Simulation summary

Crystal & Space group & Case & Method & Remark & Result \\
\hline
cubic YB₁₂ (yttrium dodecaboride) & No. 225 & at the r2SCAN equilibrium geometry & r²SCAN+SOC + Boltzmann transport with a constant mean free path & not checked against measurements & transverse orbital magnetoresistance Δρ/ρ at Bλ = 100 T nm (averaged over three axes) 0.32 %; transverse orbital magnetoresistance Δρ/ρ at Bλ = 1000 T nm (averaged over three axes) 14 %; orbital Δρ∥/ρ0 averaged over three axes at Bℓ = 100 T·nm 0.16 %; orbital Δρ∥/ρ0 averaged over three axes at Bℓ = 1000 T·nm 5.4 % \\
amorphous multicomponent oxide with In, Ga and Zn cations in a mole ratio of 5:1:6 & - & Zn atom (bonded to 4 O at 1.91 to 1.99 Å) (the higher in coupling of 2 such), no defects, quench #2 & LAK on r²SCAN geometries & such values missed their lab check; a learned potential made the glass & ⁶⁷Zn C_Q -12.3 MHz \\
Ti-doped tetragonal ZrO₂ (P42/nmc) with 18.8% of the cation sites substituted & - & fully relaxed, single Zr₂₆Ti₆O₆₄ SQS & r²SCAN & the same calculation in r2SCAN+rVV10 missed its lab check; the tetragonal cell is distorted, and is tetragonal only on average & energy above the polar orthorhombic phase (Pca2_1) -2.9 meV per formula unit \\
monoclinic HfO2 & P21/c & Be on Hf's site, net spin 0 μB at charge 0 and 1 μB at charge -1, in a metastable form at charge -1 & DD-r²SCAN + one-dimensional multiphonon theory with HSE06 coupling & it has rearranged away from the named sites; the same atoms are lower as another defect; one charge is never the lowest (negative U); the carrier changes its orbital on the way; one vibration describes it poorly; the host also self-traps holes; other routes probably dominate; such values missed their lab check badly, and real capture can be far faster & direct multiphonon-emission cross section for valence-band hole capture at 300 K, q = -1 7.8e-24 cm² \\
clean Ru(0001) & - & reaction SiH3(nBu) → C4H11Si* + H* (by C-H scission; SiH3(nBu) = butylsilane), surface cell area 1.01 nm² & RPBE//r²SCAN+rVV10 & r2SCAN+rVV10 missed its lab check on barriers; other bonds change too & ETS relative to the separated reactants -0.50 eV; largest step barrier relative to a minimum on the path 0.54 eV \\
gas-phase dissociative electron attachment e⁻ + Ti(NEtMe)2 → Ti(NEtMe) + NEtMe⁻ & - & - & PBE0-D3(BJ)//ωB97X-D3(BJ) & not checked against measurements; a ground state's spin is unsure & thermodynamic threshold energy at 0 K 2.96 eV \\
In-Zn-O in the amorphous phase (In:Zn at. ratio 1:1) & - & O atom (bonded to 1 In and 3 Zn; 3.01 Å from the defect) at an O vacancy (charge +2; the missing O was bonded to 3 In and 1 Zn; nearest metals Zn at 2.1 Å, In at 2.4 Å, In at 2.6 Å, In at 2.7 Å and Zn at 2.8 Å) & r²SCAN & such values missed their lab check; a learned potential made the glass & C_Q(¹⁷O) 4.03 MHz; EFG tensor asymmetry 0.21 \\
single Mo adatom on Co(0001) with Ag in a quarter of its top layer & - & - & r²SCAN+rVV10 & this method missed its lab check on metal adatoms; functionals disagree on its spin; the added element's arrangement is assumed & Ead, free-atom reference (negative for exothermic adsorption) -3.632 eV \\